Computed values

## (101)-oriented alpha-cristobalite SiO2 with 4.9 Q3 Si-OH surface sites per nm², band of the antisymmetric Ru-C stretch of C bonded to O and Ru (mixed with the torsion of OH bonded to Si; one mode per cell) at the reacting site after the step Ru(chd)(CO)3 → Ru(chd)(CO)2* + CO (chd = 1,3-cyclohexadiene), 1.6 nm² per periodic cell
rev-vdW-DF2 results
remark: the product may have lower forms
average bond length for the stretching mode: 1.871 Å

## HfZrO4 (Pc), Mg on Hf's site next to a vacancy of O, an ordered alloy, in its lowest form at each charge
DFT-HSE06 results
remark: the supercell may bias an open shell's anisotropy; not checked against measurements
lowest principal value of the defect elastic dipole, q = -1, Fermi energy at the valence-band maximum (expansion positive): -3.6 eV
second-largest principal value of the elastic dipole tensor Pij at q = -1 with the Fermi level at the valence band edge (positive sign for expansion): 2.0 eV
largest principal value of the elastic dipole tensor in charge state -1 with the Fermi level at the VBM (positive for lattice expansion): 4.2 eV